crystal & symmetry & system & method & remark & result \\
\hline
wurtzite AlN & P63mc & C on N's site next to interstitial H, charge 0, Cs symmetry, local vibrational mode: the only one, mainly a stretch of C-H & PBEsol at r²SCAN's lattice & - & vibrational frequency in the harmonic approximation 2914 1/cm \\
gaseous BHI⁺ & - & singlet, cation of: hydridoiodoboron & ωB97X-D3(BJ) & - & harm. freq. (mode 1/4, ascending) 686 1/cm; harm. freq. (mode 2/4, ascending) 686 1/cm; harm. freq. (mode 3/4, ascending) 835 1/cm; harm. freq. (mode 4/4, ascending) 2844 1/cm \\
bare Ru(0001) & - & band of the N-H stretch of NH bonded to C and Ru (one mode per cell) at the reacting site after the step aniline → NHPh* + H* (aniline dissociates at a bond to H), 1.0 nm² cell & PBEsol & such values missed their lab check in r2SCAN+rVV10; the product may have lower forms & vibrational frequency in the harmonic approximation 3316 1/cm \\
adsorbate-free Si(100) with tilted dimers in a p(2×2) arrangement & - & band of the rock of CH3 bonded to N (mixed with the antisymmetric deformation of CH3 bonded to N; the highest in wavenumber of 3 such; one mode per cell) at the reacting site after the step SiMe3(NMe2) → SiMe3* + NMe2*, 1.2 nm² supercell & PBEsol & the product may have lower forms & vibrational frequency in the harmonic approximation 1245 1/cm \\
β-Si3N4(0001) with 6.0 NH2/nm² and 6.0 NH/nm² & - & band of the antisymmetric deformation of CH3 bonded to N (mixed with the antisymmetric deformation of CH3 bonded to C; scissor of CH2 bonded to C and N; 6 modes per cell) at the reacting site after the step N-H* + Hf(NEtMe)4 → N-Hf(NEtMe)3* + HNEtMe, 1.5 nm² supercell & r²SCAN+rVV10 & such values missed their lab check in r2SCAN+rVV10; the product may have lower forms & intensity-weighted ⟨ν̃_harm⟩ 1477 1/cm; ω_harm (D in place of H) 1064 1/cm \\
zinc-blende SiGe & F-43m & interstitial H, an ordered alloy, charge -1, C3v symmetry, local vibrational mode: the 2nd highest of 3, a bend or wag of H across its bond to Si, 2-fold degenerate & PBEsol at r²SCAN's lattice & - & harmonic vibrational frequency (64-site supercell, single k-point) 776 1/cm \\
gaseous NbO2Cl⁻ & - & doublet, anion of: chlorodioxoniobium & ωB97X-D3(BJ) & - & harm. freq. (mode 1/6, ascending) 94 1/cm; harm. freq. (mode 2/6, ascending) 150 1/cm; harm. freq. (mode 3/6, ascending) 273 1/cm; harm. freq. (mode 4/6, ascending) 376 1/cm; harm. freq. (mode 5/6, ascending) 913 1/cm; harm. freq. (mode 6/6, ascending) 968 1/cm \\
amorphous HfO2 slab bearing 6.7 OH per square nanometer of surface & - & band of the O-H stretch of OH bonded to two Hf (the 3rd highest in wavenumber of 3 such; one mode per cell), 1.2 nm² supercell & r²SCAN+rVV10 & such values missed their lab check in r2SCAN+rVV10; one small patch, and a learned potential made the glass & vibrational frequency in the harmonic approximation 3754 1/cm; anharmonicity-corrected wavenumber (Morse model) 3567 1/cm; ω_harm (D in place of H) 2731 1/cm \\
gaseous AsF2Br & - & name: bromodifluoroarsine & ωB97X-D3(BJ) & - & harm. freq. (mode 1/6, ascending) 181 1/cm; harm. freq. (mode 2/6, ascending) 208 1/cm; harm. freq. (mode 3/6, ascending) 292 1/cm; harm. freq. (mode 4/6, ascending) 335 1/cm; harm. freq. (mode 5/6, ascending) 697 1/cm; harm. freq. (mode 6/6, ascending) 723 1/cm \\
α-cristobalite SiO2(101) with 4.9 single silanols per nm² & - & band of the symmetric In-C stretch of CH3 bonded to In (one mode per cell) at the reacting site after the step O-H* + InMe3 → O-InMe2* + CH4, 1.6 nm² cell & PBEsol & such values missed their lab check in r2SCAN+rVV10; the product may have lower forms & vibrational frequency in the harmonic approximation 483 1/cm \\
gaseous BOBr⁺ & - & doublet, cation of: bromooxoboron & ωB97X-D3(BJ) & - & harm. freq. (mode 1/4, ascending) 293 1/cm; harm. freq. (mode 2/4, ascending) 349 1/cm; harm. freq. (mode 3/4, ascending) 606 1/cm; harm. freq. (mode 4/4, ascending) 1366 1/cm \\
hydroxylated α-Al2O3(0001), with 15.3 bridging OH per nm² & - & band of the umbrella of CH3 bonded to Si (3 modes per cell) at the reacting site after the step O-H* + SiMe3(NMe2) → O-SiMe3* + HNMe2, 1.4 nm² cell & PBEsol & such values missed their lab check in r2SCAN+rVV10; the product may have lower forms & intensity-weighted ⟨ν̃_harm⟩ 1182 1/cm \\
gaseous NO2⁺ & - & singlet, cation of: nitrogen dioxide & ωB97X-D3(BJ) & - & harm. freq. (mode 1/4, ascending) 669 1/cm; harm. freq. (mode 2/4, ascending) 671 1/cm; harm. freq. (mode 3/4, ascending) 1499 1/cm; harm. freq. (mode 4/4, ascending) 2501 1/cm \\
fluorinated monoclinic ZrO2(-111), with 18.0 F per nm² & - & band of the antisymmetric Zr-F stretch of F bonded to three Zr (mixed with the Zr-F stretch of F bonded to two Zr; 3 modes per cell), 1.3 nm² supercell & PBEsol & such values missed their lab check in r2SCAN+rVV10 & intensity-weighted ⟨ν̃_harm⟩ 502 1/cm \\
4H-SiC & P63mc & Cl on C's site next to interstitial H, 4H polytype, charge 0, Cs symmetry, local vibrational mode: the 2nd highest of 3, a bend or wag of H across its bond to Si & PBEsol at r²SCAN's lattice & - & vibrational frequency in the harmonic approximation 1386 1/cm \\
gaseous FeO2⁺ & - & quartet, rearranged, cation of: iron dioxide & ωB97X-D3(BJ) & lacks the spin-orbit correction & harm. freq. (mode 1/3, ascending) 360 1/cm; harm. freq. (mode 2/3, ascending) 502 1/cm; harm. freq. (mode 3/3, ascending) 1270 1/cm \\
clean GaN(10-10) & - & band of the bend of OH bonded to Ga (one mode per cell) at the reacting site after the step H2O(g) → OH* + H* (at two bonded surface atoms (bare Ga and bare N)), 1.3 nm² supercell & PBEsol & the product may have lower forms & vibrational frequency in the harmonic approximation 880 1/cm \\
monoclinic Ga2O3 & - & Be at the Ga position next to a H interstitial defect (Be(Ga)–H(i)), charge 0, at a 4-fold site of Ga, Cs symmetry, local vibrational mode: the 3rd highest of 3 & HSE06 at r²SCAN's lattice & its lab check passed, but had no case like this; may lie within the host's longitudinal optical band & vibrational frequency in the harmonic approximation 866 1/cm \\
clean Co(0001) & - & band of the symmetric C-H stretch of CH2 bonded to C and S (one mode per cell) at the reacting site after the step EtSH → SEt* + H* (EtSH dissociates at a bond to H), 0.8 nm² supercell & r²SCAN+rVV10 & such values missed their lab check in r2SCAN+rVV10; the product may have lower forms & vibrational frequency in the harmonic approximation 3043 1/cm; anharmonicity-corrected wavenumber (Morse model) 2911 1/cm; ω_harm (D in place of H) 2210 1/cm \\
2H-WSe2 & - & H interstitial defect (H(i)), 2H polytype, at the measured lattice, charge +1, D3h symmetry, local vibrational mode: the 2nd highest of 2 & r2SCAN & - & vibrational frequency in the harmonic approximation 791 1/cm; ω_harm (defect H → D) 562 1/cm \\
gaseous NbO2Cl & - & name: chlorodioxoniobium & ωB97X-D3(BJ) & - & harm. freq. (mode 1/6, ascending) 133 1/cm; harm. freq. (mode 2/6, ascending) 167 1/cm; harm. freq. (mode 3/6, ascending) 327 1/cm; harm. freq. (mode 4/6, ascending) 439 1/cm; harm. freq. (mode 5/6, ascending) 1010 1/cm; harm. freq. (mode 6/6, ascending) 1062 1/cm \\
gaseous CuCl(CO)⁺ & - & doublet, cation of: carbonylchlorocopper & ωB97X-D3(BJ) & - & harm. freq. (mode 1/6, ascending) 48 1/cm; harm. freq. (mode 2/6, ascending) 290 1/cm; harm. freq. (mode 3/6, ascending) 290 1/cm; harm. freq. (mode 4/6, ascending) 304 1/cm; harm. freq. (mode 5/6, ascending) 359 1/cm; harm. freq. (mode 6/6, ascending) 2362 1/cm \\
2H-WS2 & - & H interstitial defect (H(i)), 2H polytype, at the measured lattice, charge +1, D3h symmetry, local vibrational mode: the 3rd highest of 3, mostly of atoms other than the defect's H, in a phonon gap & PBEsol & its lab check passed, but had no case like this & vibrational frequency in the harmonic approximation 197 1/cm \\
gaseous TeF3 & - & name: tellurium trifluoride & ωB97X-D3(BJ) & - & harm. freq. (mode 1/6, ascending) 22 1/cm; harm. freq. (mode 2/6, ascending) 200 1/cm; harm. freq. (mode 3/6, ascending) 313 1/cm; harm. freq. (mode 4/6, ascending) 574 1/cm; harm. freq. (mode 5/6, ascending) 587 1/cm; harm. freq. (mode 6/6, ascending) 693 1/cm \\